Computed values

| formula | symmetry | method | result |
|---|---|---|---|
| BaSr2CaPt | P4/mmm | r²SCAN | Ca–Pt nearest-neighbor distance 2.90 Å; Sr–Pt nearest-neighbor distance 3.04 Å; Ba–Sr nearest-neighbor distance 4.20 Å |
| Hf15In4Al | P4/mmm | r²SCAN | Hf–Al nearest-neighbor distance 3.05 Å; nearest-neighbour Hf–Hf distance 3.05 Å; Hf–In nearest-neighbor distance 3.11 Å |
| SnIr2Y6 | Immm, no. 71 | r²SCAN | nearest-neighbour Ir–Ir distance 2.61 Å; Y–Ir nearest-neighbor distance 2.74 Å; Y–Sn nearest-neighbor distance 3.16 Å |
| Rh3ScP2 | C2/m, no. 12 | r²SCAN | Rh–P nearest-neighbor distance 2.22 Å; Sc–P nearest-neighbor distance 2.84 Å; Sc–Rh nearest-neighbor distance 2.88 Å |
| La4As2PS | P2/m, no. 10 | r²SCAN+rVV10 | La–P nearest-neighbor distance 3.01 Å; La–As nearest-neighbor distance 3.03 Å; La–S nearest-neighbor distance 3.03 Å |
| Ca2CeThAs4 | P2/m | r²SCAN+rVV10 | Ce–As nearest-neighbor distance 2.93 Å; Th–As nearest-neighbor distance 2.96 Å; Ca–As nearest-neighbor distance 3.02 Å |
| Ir4ScY | F-43m, no. 216 | r²SCAN | nearest-neighbour Ir–Ir distance 2.63 Å; Sc–Ir nearest-neighbor distance 3.09 Å; Y–Ir nearest-neighbor distance 3.09 Å |
| YTiRh2 | P4/mmm | r²SCAN | Ti–Rh nearest-neighbor distance 2.66 Å; Y–Rh nearest-neighbor distance 3.02 Å |
| GaWFe2 | Fm-3m, no. 225 | r²SCAN | Fe–Ga nearest-neighbor distance 2.56 Å; Fe–W nearest-neighbor distance 2.56 Å |
| La2CoAgZn | P4/mmm | r²SCAN | Co–Zn nearest-neighbor distance 2.33 Å; La–Co nearest-neighbor distance 2.59 Å; La–Ag nearest-neighbor distance 3.49 Å |
| PdRh2Sc3 | P4/mmm, no. 123 | r²SCAN | Sc–Rh nearest-neighbor distance 2.77 Å; Sc–Pd nearest-neighbor distance 2.84 Å |
| C12H11ClFeO | P21, no. 4 | r²SCAN+rVV10 | H–C nearest-neighbor distance 1.08 Å; C–O nearest-neighbor distance 1.22 Å; nearest-neighbour C–C distance 1.42 Å; C–Cl nearest-neighbor distance 1.78 Å; Fe–C nearest-neighbor distance 2.01 Å |
| GaCoNiO4 | P4122, no. 91 | r²SCAN+U | Ga–O nearest-neighbor distance 1.86 Å; Co–O nearest-neighbor distance 1.92 Å; Ni–O nearest-neighbor distance 2.03 Å |
| PtCa2P2 | C2/m, no. 12 | r²SCAN | nearest-neighbour P–P distance 2.21 Å; Pt–P nearest-neighbor distance 2.30 Å; Ca–P nearest-neighbor distance 2.94 Å |
| Co5Fe | C2/m, no. 12 | r²SCAN | nearest-neighbour Co–Co distance 2.42 Å; Fe–Co nearest-neighbor distance 2.43 Å |
| CrF3 (chromic fluoride) | Pm-3m, no. 221 | r²SCAN+U | Cr–F nearest-neighbor distance 1.91 Å |
| C3H10Cl2N2O4 | P-1, no. 2 | r²SCAN+rVV10 | H–N nearest-neighbor distance 1.02 Å; C–H nearest-neighbor distance 1.08 Å; nearest-neighbour N–N distance 1.44 Å; O–Cl nearest-neighbor distance 1.44 Å; C–Cl nearest-neighbor distance 1.76 Å |
| NiP2TeO8 | P21/m, no. 11 | r²SCAN+U | P–O nearest-neighbor distance 1.49 Å; Te–O nearest-neighbor distance 1.90 Å; Ni–O nearest-neighbor distance 1.93 Å |
| Al4RhSr | Pmma, no. 51 | r²SCAN | Rh–Al nearest-neighbor distance 2.36 Å; Sr–Rh nearest-neighbor distance 3.13 Å |
| GdRb2CsF6 | C2/m, no. 12 | r²SCAN | Gd–F nearest-neighbor distance 2.22 Å; Rb–F nearest-neighbor distance 2.78 Å; Cs–F nearest-neighbor distance 2.89 Å |
| Th2(CN2)N2 | I4/mmm | r²SCAN | C–N nearest-neighbor distance 1.24 Å; Th–N nearest-neighbor distance 2.30 Å |
| KLuS2O8 | R-3, no. 148 | r²SCAN | S–O nearest-neighbor distance 1.44 Å; Lu–O nearest-neighbor distance 2.20 Å; K–O nearest-neighbor distance 2.97 Å |
| NiMgO2 | P4/mmm, no. 123 | r²SCAN+U | Mg–O nearest-neighbor distance 2.09 Å; Ni–O nearest-neighbor distance 2.09 Å |
| PaFr2F6 | P-3m1, no. 164 | r²SCAN | Pa–F nearest-neighbor distance 2.20 Å; Fr–F nearest-neighbor distance 3.13 Å |